Simulation summary

compound & symmetry & system & method & remark & result \\
\hline
Al$_{3}$TaTi$_{2}$ (010) & Cmmm & 17.8 Å slab & LDA & - & work function 4.14 eV \\
Sn4SSe7 & Cm & - & LDA & doubtful & hole mass (harmonic mean over directions) 0.804 m_e \\
SrPdTe & P-6m2 & (11-20) surface, 9.2 Å film & r²SCAN & - & ionization energy 3.82 eV \\
Y3Sn7 & Cmmm & (100) surface, 6.5 Å film & r²SCAN & - & distance between the film's outermost nuclei 4.802 Å; shortest distance between two atoms 2.853 Å \\
In$_{3}$TiSc$_{12}$ & P4/mmm & Mg incorporated on the In sublattice (Mg$_{In}$) (site 1 of 2), substituted fraction x = 1/6 & HSE06 & doubtful: it includes the strain energy of another functional's geometry & substitution energy 1.34 eV \\
W$_{5}$V$_{2}$C$_{2}$N$_{5}$ & P3m1 & Ti incorporated on the W sublattice (Ti$_{W}$) (site 3 of 5), 20% Ti-doped & PBEsol & - & density of states within about 0.4 eV of the Fermi level 0.433 states/eV per atom \\
CoIr$_{2}$Ru$_{3}$ (10$\bar{1}$0) & P$\bar{3}$m1 & 4.6 Å slab & PBEsol+DMFT & - & computed band gap 0.00 eV \\
V$_{3}$SrO$_{8}$ (100) & C2/m & 4.3 Å slab & PBEsol & - & surface energy 1.49 J/m2 \\